Computed values

Formula  Space group  Theory  Result
Li<sub>3</sub>MnV(PO<sub>4</sub>)<sub>3</sub>  P-1, #2  r2SCAN+U  nearest-neighbour bond length d(P–O) 1.51 angstrom; nearest-neighbour bond length d(V–O) 1.81 angstrom; nearest-neighbour bond length d(Li–O) 1.93 angstrom; nearest-neighbour bond length d(Mn–O) 2.14 angstrom
PbYInBr<sub>6</sub>  P-31c, #163  r2SCAN+rVV10  6s-projected electron count per Pb site in the occupied bands 2.0; mean energy of the filled lead 6s states measured from the valence band edge -7.00 eV; 6p-projected electron count per Pb site in the occupied bands 1.4; 4d-projected electron count per Y site in the occupied bands 1.7; 5s-projected electron count per In site in the occupied bands 1.9; mean energy of the filled indium 5s states measured from the valence band edge -2.19 eV
Sc8As3NS3  R-3m  r²SCAN  CIELAB lightness L* 62; redness (a*) -1; CIE b* -3; metric chroma C*<sub>ab</sub> 3
Ba<sub>4</sub>La<sub>4</sub>Cu<sub>4</sub>O<sub>9</sub>(BO<sub>3</sub>)<sub>3</sub>  Pmm2, #25  r2SCAN+U  density of states at the Fermi level 0.062 per eV per atom
SrCu<sub>4</sub>Ga<sub>4</sub>  I4/m, #87  r²SCAN  bare Drude plasma energy 3.27 eV; smallest principal value of unscreened ħω_p 2.66 eV; lowest plasmon energy ħω_pl 12.30 eV; LSPR quality factor −ε′/ε″ (λ = 633 nm) 0.12; opaque-surface solar absorptance α<sub>sol</sub> 37 %; fraction of daylight transmitted by a 10-nm-thick film 15 %
W<sub>5</sub>Mo<sub>3</sub>  P4/mmm, #123  r²SCAN  interband part of Im ε(ω) at a photon energy of 3 eV 25; interband part of Im ε(ω) at a photon energy of 5 eV 26
Y<sub>3</sub>SeS<sub>2</sub>  P-3m1, #164  r²SCAN  free-carrier plasma frequency 5.27 eV; RMS Fermi velocity 7.03 ×10⁵ m/s; electrical resistivity times electron MFP 13.6 ×10⁻¹⁶ Ω m²; smallest principal plasma frequency 5.26 eV; ω<sub>p</sub>,max 5.27 eV; ρ<sub>0λ</sub> along the best axis 13.5 ×10⁻¹⁶ Ω m²
La<sub>2</sub>Bi<sub>7</sub>O<sub>14</sub>  P1, #1  r²SCAN  valence-band density-of-states effective mass 5.6 mₑ; valence-band effective DOS at 300 K 3.3e+20 cm^-3; splitting between the top valence band and the next same-spin band 0.24 eV
HfNiIr  Cmcm, #63  r²SCAN  absorption cross section per unit volume of a small sphere in water from 400 to 700 nm 11 μm²/μm³; absorption cross section per unit volume of a small sphere in water from 700 to 1350 nm 4.2 μm²/μm³
Cr5Te2Se6  C2/m  r²SCAN  average Bader charge of Cr 1.17 e; average Bader charge of Te -0.43 e; average Bader charge of Se -0.83 e
GaSiTe<sub>3</sub>  P-31m, #162  r2SCAN+rVV10  E<sub>hull</sub> 51 meV per atom; cohesive energy of the solid 3.26 eV per atom; density 5.47 g/cc; formation energy with SOC -0.182 eV per atom
Na<sub>3</sub>YbBr<sub>6</sub>  C2, #5  r2SCAN+rVV10 shifted to the HSE06 gap  calculated optical absorption onset relative to E<sub>g</sub> 0.02 eV; energy at which direct absorption first reaches 10 per micrometre 2.75 eV; optical absorption coefficient for vertical transitions at a wavelength of 589 nm 0.00 per μm; maximum theoretical PV efficiency for a 0.5-micrometer-thick absorber (direct absorption only) 9.3 %